Calculated properties

At the DFT (r2SCAN) level, Mn2Al5Ga intermetallic (space group Pbam) (remark: not the ground state) shows a formation enthalpy of -0.16 eV per atom.
At the rev-vdW-DF2 level, TiHf3Se5Te3 (space group P3m1) shows a formation enthalpy of -1.10 eV per atom.
At the PET-MAD-S 1.6 (machine-learned potential) level, Hg5Se4Te (space group R3m) shows a formation enthalpy of -0.24 eV per atom.
According to SevenNet-l3i5 (machine-learned potential), ScBiTe3 (space group P-1) has a formation enthalpy of -0.71 eV per atom.
According to SCAN, Bi2PS (space group R-3m) (remark: doubtful: it includes the strain energy of another functional's geometry) has a formation enthalpy of 0.07 eV per atom.
According to AM05, SrCd2Hg6 intermetallic (space group Immm) (remark: doubtful: it includes the strain energy of another functional's geometry) has a formation enthalpy of -0.18 eV per atom.
At the optB88-vdW level, TlNiAlF6 (thallium nickel aluminum fluoride) (space group P312) shows a formation enthalpy of -2.86 eV per atom.
At the hybrid DFT (HSE06) level, Ag4SiGeS6 (space group P1) (remark: doubtful: it includes the strain energy of another functional's geometry) shows a formation enthalpy of -0.38 eV per atom.
According to mBEEF, Sr2FeTaO6 (strontium iron tantalum oxide) (space group P4/mmm) has a formation enthalpy of -2.86 eV per atom.
According to SevenNet-l3i5 (machine-learned potential), MnRhPd6 (space group P4/mmm) has a formation enthalpy of -0.07 eV per atom.
According to PET-OMat-S (machine-learned potential), CsHgAlCl6 (space group P312) has a formation enthalpy of -1.51 eV per atom.
At the SCAN level, Pb2CdSnS4 (lead cadmium tin sulfide) (space group R3m) (remark: doubtful: it includes the strain energy of another functional's geometry) shows a formation enthalpy of -0.57 eV per atom.
At the DFT (r2SCAN) level, BaAu3Ni2 intermetallic (space group P6/mmm) shows a formation enthalpy of -0.26 eV per atom.
According to PET-MAD-S 1.6 (machine-learned potential), Ge2SnS2Te (space group P3m1) has a formation enthalpy of -0.19 eV per atom.
According to DFT (LDA), Sr2Au3AlPb4 (space group P-4m2) (remark: doubtful: it includes the strain energy of another functional's geometry) has a formation enthalpy of -0.38 eV per atom.
According to WC, BaAu intermetallic (space group Pnma) (remark: doubtful: it includes the strain energy of another functional's geometry) has a formation enthalpy of -0.71 eV per atom.